Computed values

Q: What does DD-PBE0 on HSE06 geometries give for a substitutional vanadium impurity at the indium site in cubic In2O3 (charge +1, spin 1/2, on the In site with 6 O at a mean 2.19 Å, about C2 symmetry, nucleus: In with 6 O at 2.17 to 2.27 Å, 3.78 Å from the atom with the most spin, mean of 2 alike) (remark: rough, as it's sensitive to the k-mesh; the isotropic part lacks core polarization)?
A: The isotropic ¹¹⁵In hyperfine coupling a is 7.97 MHz and the axial ¹¹⁵In hyperfine coupling b (A∥ = a + 2b) is 0.51 MHz.

Q: What does HSE give for C on P's site next to P on In's site in zinc-blende InP (F-43m) (charge 0, spin 1/2, about Cs symmetry, nucleus: In with 4 P at 2.56 to 2.58 Å, 2.58 Å from the atom with the most spin) (remark: the isotropic part lacks core polarization)?
A: The isotropic ¹¹⁵In hyperfine coupling a is 234 MHz and the axial ¹¹⁵In hyperfine coupling b (A∥ = a + 2b) is 13.3 MHz.